Relaxed structures from a DFT study of S on Si's site at the 90° Shockley partial in Si (Fd-3m)

They can include metastable forms and reference structures, such as a clean host or a free molecule. Learned potentials proposed many of the starting structures, and made any amorphous part.

The defect in the dipole's cell (SSi575), relaxed in r2SCAN:
576
Lattice="18.8602 -18.9094 0.0129 21.0645 18.9094 -0.0214 0 0 15.3992" pbc="T T T"
Si 19.642 -16.152 0.038
Si 21.829 -15.352 0.032
Si 15.058 -13.015 0.032
Si 21.736 -12.996 0.023
Si 17.284 -12.217 0.031
Si 23.92 -12.169 0.017
Si 10.552 -9.875 0.028
Si 17.256 -9.848 0.021
Si 23.89 -9.83 0.009
Si 12.786 -9.057 0.009
Si 19.482 -9.059 0.016
Si 19.514 -6.697 0.012
Si 28.313 -5.967 0.004
Si 8.261 -5.886 0.019
Si 15.07 -5.898 0.01
Si 21.742 -5.905 0.005
Si 8.187 -3.512 0.008
Si 15.168 -3.531 0.007
Si 21.848 -3.544 0.002
Si 3.681 -2.758 0.032
Si 17.441 -2.755 0.004
Si 17.74 -0.405 0.011
Si 7.343 2.79 0.009
Si 20.26 2.751 0.002
Si 13.747 2.897 0.018
Si 29.335 3.421 0.043
Si 22.511 3.545 0
Si 36.214 3.523 0.031
Si 15.956 3.61 0.005
Si 29.366 5.821 0.022
Si 16.017 5.946 0.006
Si 22.618 5.904 0.002
Si 31.615 6.63 0.018
Si 18.225 6.72 0.001
Si 24.863 6.677 0.005
Si 24.894 9.044 0.006
Si 18.245 9.068 0.004
Si 13.846 9.829 0.017
Si 27.13 9.825 0.019
Si 20.455 9.854 0
Si 13.818 12.163 0.04
Si 20.421 12.21 0.003
Si 27.104 12.202 0.009
Si 16.006 12.957 -0.009
Si 22.632 12.995 0.002
Si 22.537 15.353 0.007
Si 18.105 16.123 0.011
Si 30.519 -2.94 0.086
Si 3.354 -0.399 0.098
Si 36.658 -0.438 0.065
Si 1.089 0.396 0.057
Si 7.635 0.427 0.082
Si 33.99 2.679 0.06
Si 13.351 0.615 0.265
Si 30.981 -0.696 0.453
Si 11.139 0.618 1.262
S 33.081 -0.663 1.443
Si 11.721 -3.426 1.812
Si 10.581 2.87 1.764
Si 25.026 -12.959 1.927
Si 20.63 -12.2 1.946
Si 13.893 -9.87 1.941
Si 20.596 -9.843 1.938
Si 27.187 -9.817 1.904
Si 16.132 -9.067 1.948
Si 29.406 -9.09 1.92
Si 22.804 -9.044 1.935
Si 29.396 -6.768 1.92
Si 16.166 -6.689 1.946
Si 22.83 -6.693 1.93
Si 9.436 -6.641 1.938
Si 18.412 -5.908 1.939
Si 25.045 -5.912 1.918
Si 11.688 -5.826 1.877
Si 25.135 -3.559 1.917
Si 18.517 -3.544 1.939
Si 33.674 -2.862 1.858
Si 20.768 -2.751 1.925
Si 27.354 -2.792 1.938
Si 14.057 -2.701 1.911
Si 21.048 -0.399 1.907
Si 27.632 -0.436 1.854
Si 23.322 0.39 1.853
Si 23.622 2.74 1.912
Si 4.079 2.76 1.947
Si 16.968 2.759 1.935
Si 25.916 3.487 1.908
Si 6.23 3.608 1.913
Si 19.194 3.552 1.929
Si 12.715 3.734 1.922
Si 32.726 5.781 1.943
Si 19.297 5.908 1.926
Si 25.991 5.864 1.918
Si 12.737 6.041 1.929
Si 14.95 6.746 1.931
Si 21.522 6.7 1.925
Si 8.345 6.769 1.863
Si 28.269 9.024 1.941
Si 14.953 9.075 1.939
Si 21.555 9.06 1.927
Si 23.781 9.846 1.928
Si 17.149 9.865 1.926
Si 17.112 12.213 1.926
Si 23.756 12.211 1.931
Si 19.31 12.996 1.93
Si 25.98 13.007 1.934
Si 19.214 15.345 1.94
Si 21.401 16.147 1.93
Si 21.089 18.505 1.949
Si 16.326 -16.147 1.969
Si 18.527 -15.348 1.964
Si 18.424 -12.991 1.953
Si 13.898 -12.264 1.958
Si 9.433 -9.047 1.952
Si 31.592 -5.996 2.001
Si 4.835 -3.535 1.96
Si 7.059 -2.707 1.966
Si 14.531 -0.372 2.01
Si 4.485 0.414 2.017
Si 16.748 0.404 1.958
Si 37.72 0.405 1.974
Si 30.401 2.628 2.017
Si 32.748 3.36 1.991
Si 28.254 6.623 1.96
Si 31.51 -3.662 2.056
Si 6.798 -0.34 2.118
Si 29.851 0.309 2.267
Si 11.236 -0.341 3.469
Si 26.53 0.366 3.75
Si 9.472 3.686 3.7
Si 26.089 -9.07 3.836
Si 26.09 -6.743 3.843
Si 12.792 -6.635 3.832
Si 28.305 -6.041 3.845
Si 28.325 -3.735 3.849
Si 21.847 -3.548 3.846
Si 34.794 -3.498 3.841
Si 24.073 -2.758 3.838
Si 10.66 -2.649 3.76
Si 24.307 -0.406 3.808
Si 34.476 0.339 3.795
Si 13.687 2.785 3.828
Si 20.273 2.752 3.849
Si 22.525 3.542 3.838
Si 22.63 5.906 3.844
Si 9.454 6.012 3.765
Si 18.207 6.698 3.848
Si 24.877 6.682 3.841
Si 11.646 6.781 3.849
Si 18.235 9.051 3.845
Si 24.911 9.058 3.847
Si 16.004 13.037 3.829
Si 19.651 -16.146 3.891
Si 21.836 -15.343 3.884
Si 15.078 -13.015 3.874
Si 21.736 -12.992 3.871
Si 17.296 -12.211 3.877
Si 23.928 -12.194 3.862
Si 10.549 -9.878 3.872
Si 23.89 -9.852 3.856
Si 17.266 -9.847 3.868
Si 19.49 -9.058 3.863
Si 12.777 -9.036 3.857
Si 19.521 -6.699 3.858
Si 15.054 -5.871 3.868
Si 21.744 -5.903 3.853
Si 8.324 -5.806 3.872
Si 15.127 -3.494 3.872
Si 8.312 -3.39 3.863
Si 3.658 -2.765 3.877
Si 17.42 -2.742 3.865
Si 3.342 -0.404 3.888
Si 17.724 -0.392 3.918
Si 36.701 -0.374 3.921
Si 1.111 0.405 3.877
Si 13.433 0.427 3.903
Si 19.995 0.399 3.864
Si 26.992 2.694 3.866
Si 34.032 2.654 3.884
Si 7.299 2.894 3.865
Si 36.222 3.531 3.865
Si 15.903 3.558 3.854
Si 29.362 5.808 3.91
Si 15.994 5.911 3.854
Si 31.612 6.626 3.868
Si 11.642 9.103 3.852
Si 13.859 9.838 3.866
Si 20.445 9.843 3.852
Si 27.152 9.857 3.858
Si 13.844 12.167 3.894
Si 20.414 12.198 3.854
Si 27.147 12.25 3.853
Si 22.621 12.988 3.853
Si 22.522 15.344 3.856
Si 18.122 16.18 3.859
Si 30.456 -2.87 4.021
Si 29.333 3.405 3.967
Si 7.708 0.603 4.134
Si 29.937 -0.616 4.502
Si 9.911 0.608 5.132
Si 27.714 -0.61 5.497
Si 10.449 2.853 5.632
Si 11.71 -3.435 5.745
Si 33.494 -0.384 5.736
Si 8.359 6.75 5.715
Si 17.109 12.202 5.748
Si 16.319 -16.152 5.816
Si 18.521 -15.351 5.818
Si 18.423 -12.993 5.805
Si 25.026 -12.943 5.801
Si 13.945 -12.209 5.795
Si 20.629 -12.204 5.799
Si 13.917 -9.834 5.78
Si 20.591 -9.849 5.791
Si 27.196 -9.826 5.756
Si 9.431 -9.051 5.797
Si 22.797 -9.057 5.781
Si 29.402 -9.06 5.788
Si 16.152 -9.048 5.789
Si 16.18 -6.681 5.783
Si 22.817 -6.71 5.779
Si 29.4 -6.737 5.792
Si 9.434 -6.649 5.794
Si 31.605 -5.988 5.831
Si 18.424 -5.904 5.782
Si 25.028 -5.94 5.768
Si 11.681 -5.833 5.77
Si 4.821 -3.552 5.792
Si 25.09 -3.604 5.767
Si 18.531 -3.545 5.777
Si 27.3 -2.89 5.753
Si 7.03 -2.709 5.781
Si 14.017 -2.695 5.82
Si 20.78 -2.748 5.773
Si 33.714 -2.75 5.787
Si 21.065 -0.399 5.78
Si 4.324 0.408 5.842
Si 16.59 0.41 5.842
Si 23.305 0.404 5.754
Si 37.813 0.418 5.805
Si 4.083 2.773 5.797
Si 16.956 2.752 5.78
Si 23.602 2.754 5.772
Si 19.19 3.545 5.771
Si 25.877 3.525 5.77
Si 32.876 3.508 5.797
Si 6.24 3.63 5.809
Si 12.661 3.588 5.754
Si 12.706 5.934 5.758
Si 19.295 5.905 5.771
Si 25.975 5.891 5.775
Si 32.789 5.878 5.791
Si 14.917 6.706 5.777
Si 21.524 6.691 5.77
Si 28.233 6.657 5.804
Si 14.937 9.048 5.787
Si 28.26 9.044 5.788
Si 21.555 9.051 5.773
Si 17.137 9.85 5.76
Si 23.782 9.834 5.774
Si 23.752 12.199 5.775
Si 19.308 12.995 5.777
Si 25.973 12.993 5.777
Si 19.215 15.348 5.779
Si 21.409 16.149 5.785
Si 21.18 18.516 5.815
Si 31.599 -3.666 5.883
Si 6.532 -0.374 5.895
Si 14.268 -0.333 5.948
Si 30.65 2.68 5.88
Si 31.282 0.381 6.134
Si 9.815 -0.373 7.318
Si 26.77 0.334 7.508
Si 10.409 -2.682 7.604
Si 24.449 -0.409 7.622
Si 9.467 3.676 7.592
Si 9.443 5.998 7.642
Si 19.656 -16.147 7.742
Si 21.84 -15.345 7.737
Si 15.076 -12.995 7.729
Si 21.744 -12.988 7.724
Si 17.296 -12.201 7.729
Si 23.928 -12.159 7.717
Si 10.55 -9.865 7.726
Si 17.264 -9.836 7.72
Si 23.9 -9.818 7.709
Si 12.786 -9.054 7.706
Si 19.488 -9.051 7.716
Si 26.107 -9.037 7.682
Si 12.814 -6.668 7.682
Si 19.518 -6.69 7.712
Si 26.127 -6.697 7.692
Si 8.26 -5.886 7.718
Si 15.069 -5.896 7.709
Si 21.745 -5.9 7.704
Si 28.339 -5.929 7.71
Si 28.386 -3.584 7.712
Si 34.812 -3.626 7.674
Si 8.186 -3.512 7.708
Si 15.167 -3.529 7.706
Si 21.849 -3.541 7.701
Si 3.684 -2.758 7.735
Si 17.44 -2.754 7.702
Si 24.084 -2.751 7.687
Si 17.74 -0.404 7.709
Si 36.742 -0.403 7.704
Si 19.979 0.402 7.686
Si 34.528 0.372 7.661
Si 27.028 2.693 7.656
Si 34.024 2.705 7.733
Si 7.342 2.79 7.71
Si 20.26 2.753 7.7
Si 13.747 2.897 7.715
Si 29.338 3.432 7.731
Si 22.511 3.546 7.697
Si 15.955 3.61 7.702
Si 36.232 3.551 7.724
Si 29.365 5.829 7.719
Si 16.017 5.946 7.701
Si 22.618 5.904 7.7
Si 31.612 6.646 7.708
Si 11.647 6.741 7.679
Si 18.224 6.725 7.693
Si 24.863 6.677 7.703
Si 24.893 9.045 7.704
Si 11.645 9.063 7.683
Si 18.243 9.075 7.69
Si 13.849 9.828 7.715
Si 27.129 9.826 7.715
Si 20.456 9.853 7.698
Si 13.829 12.16 7.742
Si 20.422 12.207 7.7
Si 27.104 12.202 7.707
Si 16.021 12.951 7.683
Si 22.633 12.994 7.703
Si 22.539 15.351 7.707
Si 18.109 16.141 7.702
Si 30.599 -2.846 7.833
Si 3.385 -0.396 7.819
Si 1.139 0.405 7.788
Si 7.631 0.427 7.786
Si 13.351 0.614 7.963
Si 31.149 -0.602 8.321
Si 11.139 0.617 8.959
Si 33.333 -0.604 9.388
Si 11.721 -3.425 9.512
Si 23.316 0.392 9.549
Si 10.582 2.868 9.463
Si 25.026 -12.961 9.628
Si 13.898 -12.255 9.65
Si 20.632 -12.199 9.646
Si 13.893 -9.863 9.639
Si 20.597 -9.842 9.637
Si 27.186 -9.821 9.603
Si 16.132 -9.063 9.647
Si 29.403 -9.098 9.618
Si 22.804 -9.043 9.634
Si 29.398 -6.78 9.618
Si 16.165 -6.687 9.645
Si 22.831 -6.692 9.628
Si 9.436 -6.639 9.64
Si 18.411 -5.907 9.638
Si 25.046 -5.91 9.616
Si 11.688 -5.825 9.576
Si 25.135 -3.558 9.613
Si 18.514 -3.542 9.637
Si 33.744 -2.893 9.614
Si 27.35 -2.784 9.634
Si 14.058 -2.7 9.611
Si 20.764 -2.749 9.622
Si 21.045 -0.397 9.605
Si 27.597 -0.426 9.55
Si 23.62 2.742 9.61
Si 16.968 2.761 9.633
Si 32.736 3.387 9.64
Si 25.914 3.49 9.604
Si 6.232 3.607 9.616
Si 19.193 3.555 9.627
Si 12.715 3.731 9.621
Si 32.722 5.801 9.631
Si 19.295 5.913 9.622
Si 25.989 5.867 9.617
Si 12.737 6.038 9.627
Si 14.952 6.739 9.628
Si 21.522 6.7 9.625
Si 8.343 6.766 9.563
Si 28.267 9.029 9.64
Si 14.956 9.066 9.634
Si 21.554 9.059 9.627
Si 23.781 9.845 9.628
Si 17.153 9.851 9.623
Si 17.119 12.192 9.619
Si 23.756 12.21 9.632
Si 19.31 12.991 9.627
Si 25.98 13.005 9.635
Si 19.213 15.341 9.625
Si 21.399 16.143 9.63
Si 16.328 -16.147 9.663
Si 18.529 -15.346 9.663
Si 18.425 -12.989 9.651
Si 9.432 -9.043 9.652
Si 31.59 -6.015 9.701
Si 4.835 -3.537 9.662
Si 7.06 -2.708 9.668
Si 14.532 -0.371 9.71
Si 4.495 0.414 9.738
Si 16.75 0.405 9.657
Si 37.718 0.402 9.658
Si 30.383 2.649 9.718
Si 4.082 2.759 9.652
Si 28.251 6.63 9.655
Si 21.09 18.503 9.657
Si 31.574 -3.693 9.759
Si 6.804 -0.341 9.829
Si 29.794 0.342 9.956
Si 11.237 -0.342 11.168
Si 34.253 0.34 11.387
Si 9.473 3.681 11.4
Si 26.085 -9.075 11.534
Si 26.085 -6.748 11.54
Si 12.792 -6.634 11.532
Si 28.299 -6.048 11.536
Si 28.319 -3.743 11.537
Si 21.839 -3.55 11.542
Si 24.062 -2.759 11.53
Si 10.66 -2.649 11.46
Si 24.289 -0.404 11.509
Si 36.561 -0.419 11.522
Si 26.506 0.37 11.451
Si 33.984 2.704 11.542
Si 13.688 2.785 11.528
Si 20.272 2.754 11.549
Si 22.524 3.542 11.538
Si 22.629 5.906 11.544
Si 9.452 6.005 11.464
Si 24.877 6.681 11.542
Si 11.644 6.771 11.548
Si 18.235 9.047 11.549
Si 11.637 9.089 11.549
Si 24.911 9.058 11.548
Si 18.102 16.144 11.548
Si 19.645 -16.15 11.591
Si 21.832 -15.347 11.585
Si 15.064 -13.014 11.571
Si 21.732 -12.996 11.572
Si 17.287 -12.217 11.573
Si 23.924 -12.198 11.562
Si 10.549 -9.876 11.573
Si 17.261 -9.852 11.566
Si 23.886 -9.855 11.556
Si 19.485 -9.063 11.562
Si 12.776 -9.035 11.557
Si 19.517 -6.702 11.557
Si 15.054 -5.871 11.569
Si 21.74 -5.906 11.551
Si 8.324 -5.807 11.574
Si 34.811 -3.616 11.558
Si 15.127 -3.493 11.572
Si 8.313 -3.392 11.565
Si 3.655 -2.768 11.579
Si 17.42 -2.741 11.565
Si 3.326 -0.408 11.599
Si 17.724 -0.391 11.618
Si 1.083 0.398 11.592
Si 13.434 0.427 11.602
Si 19.995 0.401 11.565
Si 26.981 2.698 11.566
Si 7.301 2.89 11.566
Si 36.21 3.528 11.555
Si 15.904 3.557 11.554
Si 29.354 5.824 11.61
Si 15.994 5.91 11.555
Si 31.61 6.627 11.566
Si 18.208 6.696 11.55
Si 13.856 9.809 11.565
Si 20.445 9.841 11.553
Si 27.151 9.856 11.559
Si 13.84 12.129 11.587
Si 20.411 12.197 11.553
Si 27.148 12.249 11.555
Si 16.016 12.954 11.551
Si 22.619 12.986 11.555
Si 22.517 15.343 11.556
Si 30.454 -2.882 11.684
Si 29.315 3.428 11.659
Si 7.716 0.602 11.838
Si 29.878 -0.632 12.14
Si 9.917 0.608 12.835
Si 27.687 -0.624 13.192
Si 10.452 2.853 13.333
Si 11.711 -3.436 13.445
Si 27.272 -2.905 13.431
Si 33.376 -0.446 13.388
Si 8.356 6.743 13.413
Si 16.289 -16.161 13.512
Si 18.502 -15.365 13.513
Si 18.407 -13.006 13.503
Si 25.022 -12.948 13.5
Si 13.938 -12.216 13.497
Si 20.617 -12.214 13.498
Si 20.582 -9.858 13.49
Si 13.913 -9.838 13.481
Si 27.189 -9.835 13.455
Si 9.432 -9.054 13.5
Si 16.148 -9.053 13.49
Si 22.789 -9.066 13.48
Si 29.395 -9.074 13.484
Si 29.386 -6.754 13.484
Si 9.435 -6.651 13.495
Si 16.179 -6.684 13.483
Si 22.808 -6.719 13.477
Si 31.594 -6.023 13.515
Si 18.423 -5.907 13.482
Si 25.017 -5.95 13.465
Si 11.682 -5.834 13.471
Si 31.567 -3.706 13.549
Si 4.82 -3.554 13.492
Si 25.068 -3.613 13.458
Si 18.53 -3.547 13.478
Si 33.686 -2.8 13.452
Si 7.029 -2.711 13.481
Si 14.018 -2.695 13.521
Si 20.779 -2.75 13.473
Si 21.063 -0.399 13.483
Si 4.324 0.406 13.54
Si 16.591 0.41 13.543
Si 23.303 0.404 13.46
Si 37.634 0.383 13.481
Si 4.081 2.77 13.496
Si 16.956 2.753 13.482
Si 23.6 2.753 13.474
Si 19.19 3.544 13.473
Si 25.874 3.525 13.474
Si 32.854 3.489 13.507
Si 6.238 3.627 13.508
Si 12.663 3.587 13.455
Si 12.705 5.932 13.46
Si 19.295 5.904 13.474
Si 25.974 5.891 13.478
Si 32.783 5.868 13.491
Si 14.917 6.7 13.48
Si 21.524 6.691 13.471
Si 28.231 6.659 13.51
Si 14.936 9.039 13.492
Si 28.26 9.045 13.491
Si 21.555 9.051 13.474
Si 17.14 9.829 13.476
Si 23.781 9.833 13.475
Si 17.113 12.173 13.471
Si 23.751 12.198 13.475
Si 19.302 12.99 13.477
Si 25.973 12.991 13.478
Si 19.211 15.346 13.475
Si 21.399 16.147 13.485
Si 21.068 18.506 13.494
Si 6.533 -0.376 13.594
Si 14.268 -0.333 13.648
Si 30.617 2.69 13.566
Si 31.189 0.376 13.755
Si 9.819 -0.374 15.018
Si 26.779 0.325 15.215
Si 10.41 -2.683 15.303
Si 24.454 -0.413 15.326
Si 34.424 0.328 15.308
Si 9.467 3.676 15.291
Si 9.443 5.999 15.342
Si 26.095 -9.054 15.381
Si 12.814 -6.671 15.382
Si 26.105 -6.72 15.39
Si 28.314 -3.635 15.393
Si 34.798 -3.607 15.355
Si 24.083 -2.755 15.388
Si 19.979 0.401 15.389
Si 27.025 2.687 15.358
Si 11.647 6.742 15.38
Si 11.641 9.064 15.383
